When double perovskite dicesium sodium yttrium hexachloride (under an applied pressure of 1 GPa) is calculated with PBEsol, the electron effective mass is 1.21 m_0.
We ran revTPSS on gamma-tungstic oxide (uniaxial strain ∥ [001]: -1.6%) (remark: doubtful: the cells may differ in a second way, such as a distortion that only some of them made, so their differences needn't come from the stated change) and found that its electron effective mass is 0.39 m_0. In the lab, unstrained WO3 (P21/c) shows an electron mass of 0.9 m_e (298 K, approximate value).
When Cd4Se2STe in Pmm2 (+3% uniaxial strain along [100]) is calculated with r²SCAN+D3(BJ), the electron effective mass is 0.10 m_0.
We ran LDA on WMo3Te8 in Imm2 (uniaxial strain ∥ [001]: -0.75%) (remark: doubtful) and found that its electron effective mass is 0.53 m_0.
When HfSi4C5 in R3m is calculated with GFN1-xTB (tight binding), the electron effective mass is 3.98 m_0.
When LiNbO2S in Cc is calculated with PBEsol, the electron effective mass is 0.60 m_0.
When CsPbBr2I in Amm2 (under uniaxial strain of +3% in the [100] direction, other dimensions fixed) is calculated with PBE, the electron effective mass is 0.21 m_0.
When indium digermanate in Fd-3m ((110)-plane biaxial strain: +1%, cell clamped out of plane) is calculated with PBE, the electron effective mass is 0.15 m_0.